Calculated properties

| formula | method | remark | result |
|---|---|---|---|
| fcc Au (111) deposited on tetragonal NbAs (001) | r²SCAN+rVV10 | the work of separation and contact potential missed their lab checks | ideal work of separation 1.64 J/m^2; ΔΦ (Au relative to NbAs) 0.86 eV |
| cubic C (111) deposited on rhombohedral Ga2O3 (0001) | r²SCAN+rVV10 | - | ideal work of separation 0.60 J/m^2; shortest interatomic distance across the interface 2.50 Å |
| Fm-3m ZrO2(111) on 6H SiC(0001)B | r²SCAN+rVV10 | - | ideal work of separation 1.28 J/m^2; shortest interatomic distance across the interface 1.68 Å; interface dipole -1.84 eV |
| rhombohedral Ca2AsI (10-11) deposited on grossite CaAl4O7 (11-1) | r²SCAN+rVV10 | - | ideal work of separation 1.10 J/m^2; interface dipole -1.10 eV |
| cubic Cu3TaSe4 (110) deposited on orthorhombic LaGaO3 (100) | r²SCAN+rVV10 | - | ideal work of separation 0.77 J/m^2; interface dipole 1.60 eV |
| L12 ThRh3 (100) deposited on cubic TaN (100) | r²SCAN+rVV10 | the work of separation and contact potential missed their lab checks | ideal work of separation 3.44 J/m^2 |
| Pt (001) coating on Si3N4 (10−10) (α-silicon nitride structure) | r²SCAN+rVV10 | this method failed its lab check | ideal work of separation 2.25 J/m^2; work of adhesion (limited to the metal's work of cohesion) 2.25 J/m^2; contact angle (CA) 93 degrees |
| hexagonal Tb (10-10) deposited on tetragonal NbAs (001) | r²SCAN+rVV10 | the work of separation and contact potential missed their lab checks | ideal work of separation 2.32 J/m^2; ΔΦ (Tb relative to NbAs) -1.04 eV |
| NaCl-type TbTe (100) deposited on orthorhombic Pd7Se4 (010) | r²SCAN+rVV10 | - | ideal work of separation 2.24 J/m^2; ΔΦ (TbTe relative to Pd7Se4) -1.69 eV |
| I41md NbP(001) on Pm-3m TaIr3(100) | r²SCAN+rVV10 | the work of separation and contact potential missed their lab checks | ideal work of separation 4.13 J/m^2; ΔΦ (NbP relative to TaIr3) -0.47 eV |
| tetragonal HfO2 (001) deposited on monoclinic In2Ge2O7 (010) | r²SCAN+rVV10 | - | ideal work of separation 1.76 J/m^2; interface dipole 0.60 eV |
| cubic Y3Al5O12 (110) deposited on cubic CdSe (110) | r²SCAN+rVV10 | - | ideal work of separation 0.80 J/m^2; interface dipole -0.47 eV |